Simulation summary

| compound | functional | shortest adsorbate-to-substrate C–Rh bond distance [Å] | shortest adsorbate-to-substrate N–Rh bond distance [Å] | carbon–nitrogen bond length in the adsorbate [Å] |
|---|---|---|---|---|
| CN on Rh(100) | rev-vdW-DF2 | 2.00 | 2.10 | 1.27 |